Calculated properties

LaTaO4(100) (P2_1/c)/Si3N4(10-10) (P6_3/m) was studied in r2SCAN+rVV10 with HSE06 band edges, where its valence offset (film less substrate) equals -2.93 eV and its conduction offset (film less substrate) equals -3.72 eV. SrMg2N2(0001) (P-3m1)/CuAlS2(101) (I-42d) was studied in r2SCAN+rVV10 with HSE06 band edges, where its valence offset (film less substrate) equals -0.11 eV and its conduction offset (film less substrate) equals -0.30 eV. the Rh(111) (Fm-3m)/MoP(10-10) (P-6m2) interface was studied in r2SCAN+rVV10, where its work of separation equals 4.59 J/m², its shortest distance across equals 2.24 Å and its contact potential equals -0.19 eV. Within r2SCAN+rVV10, the TiAl(101) (P4/mmm)/Mg2V2O7(010) (P-1) interface (remark: this method failed a lab check: work of separation) is found to have a work of separation of 1.98 J/m². Within r2SCAN with HSE06 band edges, the InAlAs2(001)/CoGa3 interface (remark: this method failed its lab check) is found to have an electron barrier of 0.55 eV and a hole barrier of 0.81 eV. Within DFT (r2SCAN), the ZnO(000-1)/Ca interface is found to have an interface energy of -7.11 J/m². Fm-3m PbSe(111) on R-3c Ga2O3(0001) was studied in r2SCAN+rVV10 with HSE06 band edges, where its valence offset (film less substrate) equals 3.54 eV. the a-Al2O3/crystalline AgHf interface was studied in DFT (r2SCAN) (remark: a learned potential made the glass), where its work function of the parted electrode equals 3.828 eV and its unrelaxed work of separation equals 2.689 J/m². the 4H-SiC(000-1)/CuZn interface was studied in r2SCAN with HSE06 band edges (remark: this method failed its lab check), where its electron barrier equals 2.84 eV and its hole barrier equals 0.30 eV. a Hf(10-11) (P6_3/mmc) contact to MgO(100) (Fm-3m) was studied in r2SCAN+rVV10 with HSE06 band edges (remark: this method failed a lab check: a barrier's change between two metals on one substrate), where its electron barrier equals 2.13 eV and its hole barrier equals 4.56 eV. the AlGaN2(10-10)/HfRh interface was studied in DFT (r2SCAN), where its interface energy equals 0.07 J/m². the 6H-SiC(000-1)/NbH2 interface was studied in DFT (r2SCAN), where its interface energy equals 1.36 J/m². the ErSb(100) (Fm-3m)/Cu2CdSnTe4(001) (I-42m) interface was studied in r2SCAN+rVV10 (remark: this method failed a lab check: work of separation), where its work of separation equals 1.02 J/m². Fm-3m KBr(110) on F-43m GaP(110) was studied in r2SCAN+rVV10 with HSE06 band edges, where its valence offset (film less substrate) equals -2.93 eV and its conduction offset (film less substrate) equals 0.37 eV. Within r2SCAN+rVV10, Pm-3m MgPd(100) on Aea2 Si2CN4(100) is found to have a shortest distance across of 2.12 Å and an interface dipole of -0.74 eV. P63/mmc WS2(0001) on Fm-3m PbS(111) was studied in r2SCAN+rVV10 with HSE06 band edges, where its valence offset (film less substrate) equals -1.18 eV.